Calculated properties

With transition-state theory with Eckart tunneling on PW6B95-D3(BJ)//ωB97X-D3(BJ), we obtain for the gas-phase abstraction reaction of H atoms with RuH2(PF3)4 to give RuH(PF3)4 and H2 (remark: not checked against measurements) a log10 k_HPL at 100 °C (k in cm³/molecule/s) of -10.6, a log10 k_HPL at 200 °C (k in cm³/molecule/s) of -10.5, a log10 k_HPL at 300 °C (k in cm³/molecule/s) of -10.4 and a log10 k_HPL at 400 °C (k in cm³/molecule/s) of -10.3.
Calculations on gas-phase protolytic ligand exchange between NbI5 and CH3CH(CH3)OH forming Nb(CH3CH(CH3)O)I4 and HI with transition-state theory with Eckart tunneling on ωB97M-V//ωB97X-D3(BJ) (remark: this method missed its lab check on rates) yield a log10 k_HPL at 100 °C (k in cm³/molecule/s) of -15.2, a log10 k_HPL at 200 °C (k in cm³/molecule/s) of -15.4, a log10 k_HPL at 300 °C (k in cm³/molecule/s) of -15.4 and a log10 k_HPL at 400 °C (k in cm³/molecule/s) of -15.4.
With transition-state theory with Eckart tunneling on r2SCAN-D4//ωB97X-D3(BJ), we obtain for the gas-phase silylation reaction BBr3 + SiH2Cl2 → BBr2SiHCl2 + HBr (remark: not checked against measurements) a log10 k_HPL at 100 °C (k in cm³/molecule/s) of -33.1, a log10 k_HPL at 200 °C (k in cm³/molecule/s) of -29.2, a log10 k_HPL at 300 °C (k in cm³/molecule/s) of -26.7 and a log10 k_HPL at 400 °C (k in cm³/molecule/s) of -24.9.
With transition-state theory with Eckart tunneling on ωB97M-V//ωB97X-D3(BJ), we obtain for the gas-phase ligand exchange Ir(CH2CHCHCH2)Cp + AlCl3 → Ir(CH2CHCHCH2)Cl + AlCpCl2 (remark: not checked against measurements; in ωB97M-V at 300 °C it's limited by the products' separation, so only an upper bound; the pair may be trapped as a complex) a log10 k_HPL at 100 °C (k in cm³/molecule/s) of -30.7, a log10 k_HPL at 200 °C (k in cm³/molecule/s) of -25.8, a log10 k_HPL at 300 °C (k in cm³/molecule/s) of -22.7 and a log10 k_HPL at 400 °C (k in cm³/molecule/s) of -20.4.
Calculations on the gas-phase ligand exchange RhF6 + Ga(CH3)3 → Rh(CH3)F5 + Ga(CH3)2F with transition-state theory with Eckart tunneling on r2SCAN-D4//ωB97X-D3(BJ) (remark: not checked against measurements; in ωB97M-V at 300 °C it's limited by collisions, so only an upper bound; one step's saddle wasn't found in DFT; overstated, as the saddle lies below the reactants; the pair may be trapped as a complex) yield a log10 k_HPL at 100 °C (k in cm³/molecule/s) of -9.6, a log10 k_HPL at 200 °C (k in cm³/molecule/s) of -9.5, a log10 k_HPL at 300 °C (k in cm³/molecule/s) of -9.5 and a log10 k_HPL at 400 °C (k in cm³/molecule/s) of -9.5.
With transition-state theory with Eckart tunneling on r2SCAN-D4//ωB97X-D3(BJ), we obtain for the vapor-phase ligand metathesis of CrO2Cl2 with SiH2I2 giving CrO2ClI and SiH2ClI (remark: not checked against measurements) a log10 k_HPL at 100 °C (k in cm³/molecule/s) of -29.8, a log10 k_HPL at 200 °C (k in cm³/molecule/s) of -26.7, a log10 k_HPL at 300 °C (k in cm³/molecule/s) of -24.7 and a log10 k_HPL at 400 °C (k in cm³/molecule/s) of -23.3.
Calculations on the gas-phase protolysis Pt(CH3)2(CO)2 + HBr → Pt(CH3)Br(CO)2 + CH4 with transition-state theory with Eckart tunneling on r2SCAN-D4//ωB97X-D3(BJ) (remark: the same calculation in ωB97M-V missed its lab check on rates) yield a log10 k_HPL at 100 °C (k in cm³/molecule/s) of -20.7, a log10 k_HPL at 200 °C (k in cm³/molecule/s) of -19.2, a log10 k_HPL at 300 °C (k in cm³/molecule/s) of -18.2 and a log10 k_HPL at 400 °C (k in cm³/molecule/s) of -17.5.
With transition-state theory with Eckart tunneling on r2SCAN-D4//ωB97X-D3(BJ), we obtain for the formation of WO2(GeH2Cl)Cl from WO2Cl2 and GeH2 via gas-phase insertion (remark: the same calculation in ωB97M-V missed its lab check on rates; in ωB97M-V at 300 °C it's limited by collisions, so only an upper bound; overstated, as the saddle lies below the reactants; may be far slower at low pressure) a log10 k_HPL at 100 °C (k in cm³/molecule/s) of -9.5, a log10 k_HPL at 200 °C (k in cm³/molecule/s) of -9.5, a log10 k_HPL at 300 °C (k in cm³/molecule/s) of -9.4 and a log10 k_HPL at 400 °C (k in cm³/molecule/s) of -9.4.
Calculations on the gas-phase protolysis Hf(OH)Cl3 + H2O → Hf(OH)2Cl2 + HCl with transition-state theory with Eckart tunneling on CCSD(T)//ωB97X-D3(BJ) (remark: the same calculation in ωB97M-V missed its lab check on rates; its basis overbinds saddles with such heavy atoms, so the barrier is probably too low) yield a log10 k_HPL at 100 °C (k in cm³/molecule/s) of -15.8, a log10 k_HPL at 200 °C (k in cm³/molecule/s) of -15.1, a log10 k_HPL at 300 °C (k in cm³/molecule/s) of -14.7 and a log10 k_HPL at 400 °C (k in cm³/molecule/s) of -14.3.
With transition-state theory with Eckart tunneling on ωB97M-V//ωB97X-D3(BJ) (ωB97X-V for some structures), we obtain for the reaction of W(NH2)3Cl3 with NH3 to form W(NH2)4Cl2 and HCl in the gas phase (remark: this method missed its lab check on rates) a log10 k_HPL at 100 °C (k in cm³/molecule/s) of -17.0, a log10 k_HPL at 200 °C (k in cm³/molecule/s) of -16.1, a log10 k_HPL at 300 °C (k in cm³/molecule/s) of -15.6 and a log10 k_HPL at 400 °C (k in cm³/molecule/s) of -15.2.
Calculations on the gas-phase protolysis SnH2(CH3)2 + H2 → SnH3(CH3) + CH4 with transition-state theory with Eckart tunneling on ωB97M-V//ωB97X-D3(BJ) (remark: this method missed its lab check on rates) yield a log10 k_HPL at 100 °C (k in cm³/molecule/s) of -48.9, a log10 k_HPL at 200 °C (k in cm³/molecule/s) of -42.1, a log10 k_HPL at 300 °C (k in cm³/molecule/s) of -37.0 and a log10 k_HPL at 400 °C (k in cm³/molecule/s) of -33.3.
With transition-state theory with Eckart tunneling on ωB97M-V//ωB97X-D3(BJ), we obtain for the gas-phase oxidative addition WCp2 + SiH2Cl2 → WH(SiHCl2)Cp2 (remark: this method missed its lab check on rates; part of the path wasn't followed, so the barrier may be higher; needs a change of spin, so may be far slower; overstated, as the saddle lies below the reactants; may be far slower at low pressure; strong spin-orbit coupling is left out) a triplet-channel log₁₀[k_∞(100 °C)/(cm³ molecule⁻¹ s⁻¹)] of -15.9, a triplet-channel log₁₀[k_∞(200 °C)/(cm³ molecule⁻¹ s⁻¹)] of -15.7, a triplet-channel log₁₀[k_∞(300 °C)/(cm³ molecule⁻¹ s⁻¹)] of -15.5 and a triplet-channel log₁₀[k_∞(400 °C)/(cm³ molecule⁻¹ s⁻¹)] of -15.4.
With transition-state theory with Eckart tunneling on PW6B95-D3(BJ)//ωB97X-D3(BJ), we obtain for the gas-phase ligand exchange AlH(CH3)2 + SiCl(CH3)3 → AlH(CH3)Cl + Si(CH3)4 (remark: not checked against measurements) a log10 k_HPL at 100 °C (k in cm³/molecule/s) of -26.4, a log10 k_HPL at 200 °C (k in cm³/molecule/s) of -24.1, a log10 k_HPL at 300 °C (k in cm³/molecule/s) of -22.6 and a log10 k_HPL at 400 °C (k in cm³/molecule/s) of -21.5.
With transition-state theory with Eckart tunneling on PBE0-D3(BJ)//ωB97X-D3(BJ), we obtain for the gas-phase protolysis Ru(CH2CHCH2)2(cod) + HCl → Ru(CH2CHCH2)(cod)Cl + CH3CHCH2 (cod: 1,5-cyclooctadiene) (remark: the same calculation in ωB97M-V missed its lab check on rates) a log10 k_HPL at 100 °C (k in cm³/molecule/s) of -22.8, a log10 k_HPL at 200 °C (k in cm³/molecule/s) of -20.6, a log10 k_HPL at 300 °C (k in cm³/molecule/s) of -19.2 and a log10 k_HPL at 400 °C (k in cm³/molecule/s) of -18.2.
With transition-state theory with Eckart tunneling on PW6B95-D3(BJ)//ωB97X-D3(BJ), we obtain for the gas-phase protolysis Al(CH3CH(CH3)O)(CH3)2 + HBr → Al(CH3CH(CH3)O)(CH3)Br + CH4 (remark: the same calculation in ωB97M-V missed its lab check on rates) a log10 k_HPL at 100 °C (k in cm³/molecule/s) of -14.7, a log10 k_HPL at 200 °C (k in cm³/molecule/s) of -14.5, a log10 k_HPL at 300 °C (k in cm³/molecule/s) of -14.3 and a log10 k_HPL at 400 °C (k in cm³/molecule/s) of -14.2.
With transition-state theory with Eckart tunneling on PW6B95-D3(BJ)//ωB97X-D3(BJ), we obtain for the gas-phase ligand swap V(N(CH3)2)4 + SiH2Cl2 → V(N(CH3)2)3Cl + SiH2ClN(CH3)2 (remark: not checked against measurements; part of the path wasn't followed, so the barrier may be higher) a log10 k_HPL at 100 °C (k in cm³/molecule/s) of -18.9, a log10 k_HPL at 200 °C (k in cm³/molecule/s) of -18.3, a log10 k_HPL at 300 °C (k in cm³/molecule/s) of -17.9 and a log10 k_HPL at 400 °C (k in cm³/molecule/s) of -17.5.
With transition-state theory with Eckart tunneling on PBE0-D3(BJ)//ωB97X-D3(BJ), we obtain for the formation of Al(N(CH3)2)2(SiH3) and SiH3N(CH3)2 from Al(N(CH3)2)3 and Si2H6 in the gas phase (remark: not checked against measurements) a log10 k_HPL at 100 °C (k in cm³/molecule/s) of -21.0, a log10 k_HPL at 200 °C (k in cm³/molecule/s) of -19.8, a log10 k_HPL at 300 °C (k in cm³/molecule/s) of -18.9 and a log10 k_HPL at 400 °C (k in cm³/molecule/s) of -18.3.
Calculations on the bimolecular oxidative-addition reaction between Mo(CH2CHCHCH2)2(g) and CH3CH2I(g) producing Mo(CH2CHCHCH2)2(C2H5)I(g) with transition-state theory with Eckart tunneling on r2SCAN-D4//ωB97X-D3(BJ) (remark: the same calculation in ωB97M-V missed its lab check on rates; needs a change of spin, so may be far slower; may be far slower at low pressure; backside and radical paths weren't searched) yield a log10 of the HPL rate coefficient (cm³ molecule⁻¹ s⁻¹) on the singlet PES at 100 °C of -19.6, a log10 of the HPL rate coefficient (cm³ molecule⁻¹ s⁻¹) on the singlet PES at 200 °C of -18.9, a log10 of the HPL rate coefficient (cm³ molecule⁻¹ s⁻¹) on the singlet PES at 300 °C of -18.5 and a log10 of the HPL rate coefficient (cm³ molecule⁻¹ s⁻¹) on the singlet PES at 400 °C of -18.1.
With transition-state theory with Eckart tunneling on PW6B95-D3(BJ)//ωB97X-D3(BJ), we obtain for the gas-phase reaction Hf(CH3)2Cp2 + SiH(NH2)3 → HfH(CH3)2Cp + Si(NH2)3(cyclo[CHCHCHCHCH]) (second reactant: a molecular model of a hydride on nitride; surface modeled: silicon nitride) (remark: not checked against measurements; another of the model's groups binds in the highest saddle, which may lie too low) a log10 k_HPL at 100 °C (k in cm³/molecule/s) of -35.8, a log10 k_HPL at 200 °C (k in cm³/molecule/s) of -31.8, a log10 k_HPL at 300 °C (k in cm³/molecule/s) of -29.2 and a log10 k_HPL at 400 °C (k in cm³/molecule/s) of -27.3.
With transition-state theory with Eckart tunneling on PW6B95-D3(BJ)//ωB97X-D3(BJ), we obtain for the gas-phase abstraction Sc(MeCp)3 + CH3 → Sc(cyclo[C(CH2)CHCHCHCH])(MeCp)2 + CH4 (remark: not checked against measurements) a log10 k_HPL at 100 °C (k in cm³/molecule/s) of -16.5, a log10 k_HPL at 200 °C (k in cm³/molecule/s) of -15.9, a log10 k_HPL at 300 °C (k in cm³/molecule/s) of -15.5 and a log10 k_HPL at 400 °C (k in cm³/molecule/s) of -15.1.
Calculations on the gas-phase oxidative addition Rh(Me-amd)(CO)2 + H2S → RhH(Me-amd)(SH)(CO)2 (Me-amd: N,N'-dimethylacetamidinate) with transition-state theory with Eckart tunneling on PW6B95-D3(BJ)//ωB97X-D3(BJ) (remark: the same calculation in ωB97M-V missed its lab check on rates; may be far slower at low pressure) yield a log10 k_HPL at 100 °C (k in cm³/molecule/s) of -24.2, a log10 k_HPL at 200 °C (k in cm³/molecule/s) of -22.0, a log10 k_HPL at 300 °C (k in cm³/molecule/s) of -20.5 and a log10 k_HPL at 400 °C (k in cm³/molecule/s) of -19.4.
Calculations on the reaction of PtF6 with HCl to form PtClF5 and HF in the gas phase with transition-state theory with Eckart tunneling on PBE0-D3(BJ)//ωB97X-D3(BJ) (remark: the same calculation in ωB97M-V missed its lab check on rates; overstated, as the saddle lies below the reactants; strong spin-orbit coupling is left out) yield a log10 k_HPL at 100 °C (k in cm³/molecule/s) of -12.0, a log10 k_HPL at 200 °C (k in cm³/molecule/s) of -11.7, a log10 k_HPL at 300 °C (k in cm³/molecule/s) of -11.5 and a log10 k_HPL at 400 °C (k in cm³/molecule/s) of -11.4.
With transition-state theory with Eckart tunneling on PW6B95-D3(BJ)//ωB97X-D3(BJ), we obtain for gas-phase protolytic ligand exchange between SnCl4 and (CH3)2NNH2 forming Sn(CH3N(CH3)NH)Cl3 and HCl (remark: the same calculation in ωB97M-V missed its lab check on rates) a log10 k_HPL at 100 °C (k in cm³/molecule/s) of -22.5, a log10 k_HPL at 200 °C (k in cm³/molecule/s) of -20.9, a log10 k_HPL at 300 °C (k in cm³/molecule/s) of -19.8 and a log10 k_HPL at 400 °C (k in cm³/molecule/s) of -19.0.
Calculations on the vapor-phase ligand metathesis of HfI4 with BCl3 giving HfClI3 and BCl2I with transition-state theory with Eckart tunneling on ωB97M-V//ωB97X-D3(BJ) (remark: not checked against measurements) yield a log10 k_HPL at 100 °C (k in cm³/molecule/s) of -18.2, a log10 k_HPL at 200 °C (k in cm³/molecule/s) of -17.4, a log10 k_HPL at 300 °C (k in cm³/molecule/s) of -16.8 and a log10 k_HPL at 400 °C (k in cm³/molecule/s) of -16.4.
With transition-state theory with Eckart tunneling on PBE0-D3(BJ)//ωB97X-D3(BJ) (ωB97X-V for some structures), we obtain for the reaction of WHBr4 with H2 to form WH2Br3 and HBr in the gas phase (remark: the same calculation in ωB97M-V missed its lab check on rates; strong spin-orbit coupling is left out) a log10 k_HPL at 100 °C (k in cm³/molecule/s) of -22.7, a log10 k_HPL at 200 °C (k in cm³/molecule/s) of -20.3, a log10 k_HPL at 300 °C (k in cm³/molecule/s) of -18.8 and a log10 k_HPL at 400 °C (k in cm³/molecule/s) of -17.7.
With transition-state theory with Eckart tunneling on PW6B95-D3(BJ)//ωB97X-D3(BJ), we obtain for the vapor-phase ligand metathesis of Sn(CH3)Cl3 with Al(CH3)3 giving Sn(CH3)2Cl2 and Al(CH3)2Cl (remark: not checked against measurements; overstated, as the saddle lies below the reactants) a log10 k_HPL at 100 °C (k in cm³/molecule/s) of -15.8, a log10 k_HPL at 200 °C (k in cm³/molecule/s) of -15.7, a log10 k_HPL at 300 °C (k in cm³/molecule/s) of -15.6 and a log10 k_HPL at 400 °C (k in cm³/molecule/s) of -15.5.
Calculations on the gas-phase reaction Al(CH3CH(CH3)O)(CH3)2 + PH3 → Al(CH3)2(PH2) + CH3CH(CH3)OH with transition-state theory with Eckart tunneling on PBE0-D3(BJ)//ωB97X-D3(BJ) (remark: the same calculation in ωB97M-V missed its lab check on rates) yield a log10 k_HPL at 100 °C (k in cm³/molecule/s) of -22.1, a log10 k_HPL at 200 °C (k in cm³/molecule/s) of -20.4, a log10 k_HPL at 300 °C (k in cm³/molecule/s) of -19.2 and a log10 k_HPL at 400 °C (k in cm³/molecule/s) of -18.3.
Calculations on the gas-phase ligand exchange Sn(C2H5)(CH3)3 + Zn(C2H5)2 → Sn(C2H5)2(CH3)2 + Zn(C2H5)(CH3) with transition-state theory with Eckart tunneling on PW6B95-D3(BJ)//ωB97X-D3(BJ) (remark: not checked against measurements) yield a log10 k_HPL at 100 °C (k in cm³/molecule/s) of -34.5, a log10 k_HPL at 200 °C (k in cm³/molecule/s) of -30.6, a log10 k_HPL at 300 °C (k in cm³/molecule/s) of -28.1 and a log10 k_HPL at 400 °C (k in cm³/molecule/s) of -26.3.
With transition-state theory with Eckart tunneling on ωB97M-V//ωB97X-D3(BJ), we obtain for the gas-phase protolysis Rh(CH2CHCHCH2)Cp + CH3C(O)OH → Rh(CH2CHCHCH2)(CH3C(O)O) + CpH (remark: this method missed its lab check on rates) a log10 k_HPL at 100 °C (k in cm³/molecule/s) of -31.5, a log10 k_HPL at 200 °C (k in cm³/molecule/s) of -28.1, a log10 k_HPL at 300 °C (k in cm³/molecule/s) of -25.9 and a log10 k_HPL at 400 °C (k in cm³/molecule/s) of -24.3.
With transition-state theory with Eckart tunneling on PW6B95-D3(BJ)//ωB97X-D3(BJ), we obtain for the bimolecular oxidative-addition reaction between IrCl3(g) and SiH2Cl2(g) producing Ir(SiH2Cl)Cl4(g) (remark: the same calculation in ωB97M-V missed its lab check on rates; overstated, as the saddle lies below the reactants; may be far slower at low pressure; strong spin-orbit coupling is left out) a log10 k_HPL at 100 °C (k in cm³/molecule/s) of -13.8, a log10 k_HPL at 200 °C (k in cm³/molecule/s) of -14.1, a log10 k_HPL at 300 °C (k in cm³/molecule/s) of -14.3 and a log10 k_HPL at 400 °C (k in cm³/molecule/s) of -14.4.
Calculations on the gas-phase abstraction Ru(CH3)Cp(CO)2 + O → Ru(CH2)Cp(CO)2 + OH with transition-state theory with Eckart tunneling on r2SCAN-D4//ωB97X-D3(BJ) (remark: not checked against measurements; one step's saddle wasn't found in DFT) yield a log10 k_HPL at 100 °C (k in cm³/molecule/s) of -9.2, a log10 k_HPL at 200 °C (k in cm³/molecule/s) of -9.2, a log10 k_HPL at 300 °C (k in cm³/molecule/s) of -9.2 and a log10 k_HPL at 400 °C (k in cm³/molecule/s) of -9.3.
Calculations on the gas-phase protolysis RuCp2 + HBr → RuCpBr + CpH with transition-state theory with Eckart tunneling on PBE0-D3(BJ)//ωB97X-D3(BJ) (remark: the same calculation in ωB97M-V missed its lab check on rates) yield a log10 k_HPL at 100 °C (k in cm³/molecule/s) of -30.5, a log10 k_HPL at 200 °C (k in cm³/molecule/s) of -26.3, a log10 k_HPL at 300 °C (k in cm³/molecule/s) of -23.9 and a log10 k_HPL at 400 °C (k in cm³/molecule/s) of -22.2.